[GGA-PBEsol] CrRh2 [I4/mmm], (001)-oriented surface, slab thickness = 11.0 Å: density of states within about 0.2 eV of the Fermi energy = 1.209 states/eV per atom
[HSE12] PtAl3 [Cmcm]: density of states within about 0.4 eV of the Fermi energy = 0.218 states/eV per atom
[LDA] Ru3Ir [P6_3/mmc], substitutional Fe on the Ru site, 1 of 18 replaced (remark: doubtful: it includes the strain energy of another functional's geometry): substitution energy = 0.20 eV
[HSE] Sr2ScO3Cl [P4/nmm]: volume per atom = 16.9 A^3/atom
[GGA-PBEsol] ZnInGaSnN4 [Pm]: mean interatomic distance between gallium and its 4 nearest neighbouring atoms = 1.973 Å, mean interatomic distance between indium and its 4 nearest neighbouring atoms = 2.151 Å
[rMGGAC] 1T-PdSe2 [P-3m1], (11-20) surface, 3.8 Å film: density of states within about 0.2 eV of the Fermi energy = 0.413 states/eV per atom
[HSE06+D3(BJ)] SiBiSe3 [R-3], substitutional Al on the Si site, 1 of 6 replaced (remark: doubtful: it includes the strain energy of another functional's geometry): substitution energy = 0.11 eV
[r²SCAN] hafnia (HfO2) [Pmn2_1], (100)-oriented surface, slab thickness = 3.4 Å: valence band maximum below the vacuum level = 7.60 eV